First-principles data

bilayer NbSe2 was studied in r2SCAN+rVV10, where its normal stiffness equals 72.0 GPa/nm, its shear stiffness equals 22.8 GPa/nm and its gap between the layers' outermost nuclei equals 3.03 Å. P63mc AlN(11-20) on R-3c Ga2O3(01-12) was studied in r2SCAN+rVV10 with HSE06 band edges, where its valence offset (film less substrate) equals 0.784 eV and its conduction offset (film less substrate) equals 1.79 eV. In the lab, the interface of AlN with Ga2O3 shows a valence band offset of 0.72 eV (Ga2O3's edge is the higher, AlN by thermal ALD, XPS Kraut method). In the lab, the interface of AlN with Ga2O3 (β) shows a conduction band offset of 1.75 eV (in size, Ga2O3 deposited by PLD, XPS Kraut method). Within the RPA on formation and cohesion (on r2SCAN's orbitals), YZr4N4 (space group I4/m) is found to have a cohesive energy by the RPA of 6.89 eV per atom. Within r2SCAN+rVV10, YSF(0001) on WS2(0001) is found to have a work of separation of 0.274 J/m², a shortest distance across of 2.86 Å and an interface dipole of 0.831 eV. Within r2SCAN+rVV10 with HSE06 band edges, the Ru(10-10)/GeF2(101) contact (remark: this method failed a lab check: a barrier's change between two metals on one substrate) is found to have an electron barrier of 2.44 eV and a hole barrier of 2.70 eV. Within r2SCAN+rVV10 with HSE06 band edges, Fd-3m MgRh2O4(100) on C2/m Ga2O3(100) is found to have a valence offset (film less substrate) of 1.33 eV and a conduction offset (film less substrate) of 0.279 eV. Fm-3m Au(110) on P31c Ge3N4(10-10) was studied in r2SCAN+rVV10, where its shortest distance across equals 2.14 Å and its interface dipole equals -0.409 eV. P4/nmm CaHI(001) on Pna21 ZnCl2(010) was studied in r2SCAN+rVV10 with HSE06 band edges, where its valence offset (film less substrate) equals 2.40 eV and its conduction offset (film less substrate) equals 0.750 eV. W(110) on YF3(010) (β-YF3 structure) was studied in r2SCAN+rVV10, where its spacing equals 2.24 Å. the NbRu(101)/YNiSb(110) contact was studied in r2SCAN+rVV10 with HSE06 band edges (remark: this method failed a lab check: a barrier's change between two metals on one substrate), where its electron barrier equals -0.0156 eV and its hole barrier equals 0.416 eV. Within r2SCAN+rVV10 with HSE06 band edges, the Bi(0001)/SiC2N4(111) contact (remark: this method failed a lab check: a barrier's change between two metals on one substrate) is found to have an electron barrier of 3.20 eV and a hole barrier of 2.36 eV. Within r2SCAN+rVV10, tetragonal YSi2(001) on HoS(100) is found to have a work of separation of 1.66 J/m², a shortest distance across of 2.91 Å and a contact potential of 2.08 eV.